Calculated properties

According to DFT-HSE06, the complex formed by substitutional sulfur on the oxygen site and hydrogen in an interstitial position in monoclinic gallium sesquioxide (remark: S_O–H_i(+5) may not be converged; the host may rearrange around S_O–H_i(+5)) has a metastable transition level (5+/4+) above E$_{v}$ of 1.60 eV and a metastable transition level (5+/4+) below E$_{c}$ of 2.58 eV.
According to DFT-HSE06, the complex formed by substitutional magnesium on the hafnium site and substitutional magnesium on the hafnium site in orthorhombic HfO$_{2}$ (hafnium(IV) oxide) (Pca2$_{1}$) (remark: the host may rearrange around Mg_Hf–Mg_Hf(0)) has a metastable acceptor level (0/−) above E$_{v}$ of 1.50 eV and a metastable acceptor level (0/−) below E$_{c}$ of 4.58 eV.
At the DFT-HSE06 level, the complex formed by substitutional germanium on the zirconium site and substitutional niobium on the zirconium site in monoclinic zirconium(IV) oxide shows a metastable donor level (+/0) above E$_{v}$ of 3.86 eV, a metastable donor level (+/0) below E$_{c}$ of 1.35 eV, a metastable acceptor level (0/−) above E$_{v}$ of 3.29 eV and a metastable acceptor level (0/−) below E$_{c}$ of 1.91 eV.
At the DFT-HSE06 level, the complex formed by substitutional calcium on the aluminum site and substitutional nitrogen on the oxygen site in corundum (aluminum(III) oxide) (remark: the host may rearrange around Ca_Al–N_O(+2)) shows a metastable triple donor level (3+/2+) above E$_{v}$ of 0.22 eV, a metastable triple donor level (3+/2+) below E$_{c}$ of 7.89 eV, a metastable double donor level (2+/+) above E$_{v}$ of 2.53 eV and a metastable double donor level (2+/+) below E$_{c}$ of 5.57 eV.